Computed values

With PET-OMat-S (machine-learned potential), we obtain for GaSe₂ (P1) (+1.6% uniaxial strain parallel to [100]) a volume of 27.6 Å³/atom.

Calculations on cubic double perovskite TaAlSr₂O₆ (-2% uniaxial strain parallel to [110]) with SevenNet-l3i5 (machine-learned potential) yield a volume of 12.0 Å³/atom.

With DFT-r2SCAN, we obtain for MoP2 (Cmc21) (+0.75% uniaxial strain along [100]) a volume of 14.8 Å³/atom.

With DFT (LDA), we obtain for PdO₂F₅ (P1) a volume of 11.2 Å³/atom.